DFT results

Calculations on KLaTc2O6 in R32, #155 with r²SCAN yield a mean atomic volume of 12.3 Å^3/atom.